Computed values

Task: estimate the PET-OMat-S (machine-learned potential) result for a Ru_Nb[0] center in NbMnRu2 in #123 (32-atom simulation cell, with respect to the elemental phases).
Answer: ΔE_f 2.30 eV

Q: What does DFT (PBEsol) give for a V_U[0] center in Cs2UO2Cl4 in #12 (36-atom simulation cell, with respect to the elemental phases)?
A: The ΔE_f is 13.99 eV.